Crystal, Symmetry, Theory, Mean nearest-neighbour (NN) distance of indium for a coordination number of 8 [Å]
CaTlInBr4, No. 8, HSE06, 3.548
Rh2Ni2Mg3In, No. 69, r²SCAN, 2.668